First-principles data

Formula & System & Method & Remark & Result \\
\hline
gas-phase ligand exchange ZnCl2 + Zn(C2H5)2 → Zn(C2H5)Cl + Zn(C2H5)Cl & - & CCSD(T)//ωB97X-D3(BJ) & not checked against measurements & molar reaction enthalpy Δ$_r$H at T = 298 K -36.0 kJ mol⁻¹ \\
the gas-phase reaction In(OEt)3 + HF → InF(OEt)2 + EtOH & - & CCSD(T)//PBE0-D3(BJ) & not checked against measurements & ΔH(298 K) of reaction -21.4 kJ mol⁻¹ \\
gas-phase reaction PH2(nPr) → PH + C3H8 & - & ωB97M-V//PBE0-D3(BJ) & not checked against measurements & ΔH(298 K) of reaction 201.1 kJ mol⁻¹; ΔG$_r$ at 298 K and 1 bar 158 kJ mol⁻¹; ΔG$_r$ at 500 K and 1 bar 128 kJ mol⁻¹; ΔG$_r$ at 700 K and 1 bar 99 kJ mol⁻¹ \\
gas-phase reaction CHCCHCCF2 → CHCCHCCF + F & - & PBE0-D3(BJ) & not checked against measurements & enthalpy change for the reaction at 298 K 445.2 kJ mol⁻¹; entropy of reaction at 298 K and 1 bar 148 J/(mol K) \\
the gas-phase ligand exchange Ti(N(CH3)2)4 + AlH3 → TiH(N(CH3)2)3 + AlH2(N(CH3)2) & - & PW6B95-D3(BJ)//ωB97X-D3(BJ) & not checked against measurements & molar reaction enthalpy Δ$_r$H at T = 298 K -5.1 kJ mol⁻¹ \\
gas-phase reaction Hf(OMe)4 + HF → HfF(OMe)3 + MeOH & - & ωB97M-V//PBE0-D3(BJ) & not checked against measurements & ΔH(298 K) of reaction -48.5 kJ mol⁻¹; ΔG$_r$ at 298 K and 1 bar -56 kJ mol⁻¹; ΔG$_r$ at 500 K and 1 bar -63 kJ mol⁻¹; ΔG$_r$ at 700 K and 1 bar -71 kJ mol⁻¹ \\
gas-phase reaction CoCp(CO) + Si(NH2)4 → CoH(NHSi(NH2)3)Cp(CO) & second reactant: a molecular model of an amino group; surface modeled: silicon nitride & PW6B95-D3(BJ)//ωB97X-D3(BJ) & not checked against measurements & molar reaction enthalpy Δ$_r$H at T = 298 K 67.5 kJ mol⁻¹ \\
the gas-phase reaction GeMe4 + NH3 → GeMe3(NH2) + CH4 & - & r²SCAN-D4//PBE0-D3(BJ) & not checked against measurements & ΔH(298 K) of reaction -25.7 kJ mol⁻¹ \\
the gas-phase ligand exchange TiCl4 + SiH(CH3)3 → TiHCl3 + SiCl(CH3)3 & - & r²SCAN-D4//ωB97X-D3(BJ) & not checked against measurements & molar reaction enthalpy Δ$_r$H at T = 298 K 70.4 kJ mol⁻¹ \\
gas-phase reaction TiCl3(NHEt) → TiHCl3 + HN=CHMe & - & PBE0-D3(BJ) & not checked against measurements & ΔH(298 K) of reaction 231.2 kJ mol⁻¹; entropy of reaction at 298 K and 1 bar 159 J/(mol K) \\
gas-phase reaction PH2(vinyl) → PH3 + C2H2 & - & ωB97M(2)//PBE0-D3(BJ) & not checked against measurements & ΔH(298 K) of reaction 146.8 kJ mol⁻¹ \\
gas-phase reaction GaMe2(OEt) → GaMe2(OH) + C2H4 & - & CCSD(T)//PBE0-D3(BJ) & not checked against measurements & ΔH(298 K) of reaction 49.2 kJ mol⁻¹ \\
gas-phase reaction Al(N(CH3)2)F2 → Al(N(CH3)2)F + F & - & ωB97M-V//PBE0-D3(BJ) & not checked against measurements & enthalpy change for the reaction at 298 K 660.9 kJ mol⁻¹ \\
MoO$_2$F$_2$ + SiHCl$_3$ → MoO$_2$(SiCl$_3$)F + HF (silylation, gas phase) & - & PBE0-D3(BJ)//ωB97X-D3(BJ) & not checked against measurements; a species has a lower, rearranged form & molar reaction enthalpy Δ$_r$H at T = 298 K 106.5 kJ mol⁻¹ \\
gas-phase reaction CH3C(CH3)C(CH3)CH3 → dmbd + H2 & dmbd: 2,3-dimethylbutadiene & optB88-vdW//PBE0-D3(BJ) & not checked against measurements & enthalpy change for the reaction at 298 K 97.9 kJ mol⁻¹ \\
the gas-phase reaction Al(N(CH3)2)(CH3)2 → Al(CH3) + N(CH3)3 & - & PBE0-D3(BJ) & not checked against measurements & enthalpy change for the reaction at 298 K 257.3 kJ mol⁻¹; entropy of reaction at 298 K and 1 bar 124 J/(mol K) \\